DFT results

Q: What does r2SCAN+rVV10 give for dicobalt hexacarbonyl tert-butylacetylene adsorbed on bare Ru(0001) slab (1.01 nm² cell) (remark: the adsorbed molecule has a nearly broken bond)?
A: The shortest distance from the molecule's C to the surface's Ru is 2.08 Å, the shortest distance from the molecule's O to the surface's Ru is 2.15 Å, the elongation of the molecule's most stretched C-Co bond on adsorption is 35 % and the net Bader charge of the adsorbed molecule is -2.35 e.